First-principles data

formula	space group	system	theory	computed smallest direct gap [eV]
PbMgSeS	No. 109	same cell size and shape as MgCdSeS	PBEsol	0.402
Ca2SbBr	No. 166	same cell size and shape as Sr2SbBr	HSE06	1.751
ZnPbP2	P-4m2	on the lattice of ZnSnP2	HSE06	0.538
SnCa3Se4	No. 123	-	HSE06	0.728